{"formula": "ordered Ta₀.₂₅Nb₀.₇₅B", "sg": "Pm3̄m, No. 221", "case": "+1.6% axial strain in the [110] direction", "xc": "DFT (r2SCAN)", "electronic density of states near the Fermi level (within about 0.2 eV) [states/eV per atom]": 0.212, "strain energy [meV per atom]": 3.449, "longitudinal stress in uniaxial tension (+) or compression (−) [GPa]": 5.588}
{"formula": "Ru2CoPt4Cu", "sg": "P4/mmm", "case": "-1% biaxial strain in the (001) plane", "xc": "hybrid DFT (HSE06)", "electronic density of states near the Fermi level (within about 0.2 eV) [states/eV per atom]": 0.498, "spin polarisation in the vicinity of the Fermi level [%]": 11.31, "largest single-site spin moment (m_max) [Bohr magnetons]": 2.398}